Q: What does r2SCAN give for In2Ga4AsP3Sb2 (C2)?
A: The mean distance from the Ga site to its 4 nearest neighbours is 2.479 Å.

Task: estimate the r2SCAN result for In2Ga2PSbAs2 (Pm).
Answer: mean distance from the Ga site to its 4 nearest neighbours 2.513 Å

Q: What does r2SCAN give for Zr2GaSi2 (C2/c)?
A: The mean distance from the Ga site to its 4 nearest neighbours is 2.565 Å.

Task: estimate the r2SCAN result for Li2AcGaSe3S (Cm).
Answer: mean distance from the Ga site to its 4 nearest neighbours 2.370 Å